ordered Ge1.5Sn1.5N4 (space group Cc) was studied in r2SCAN, where its volume equals 14.4 Å³/atom.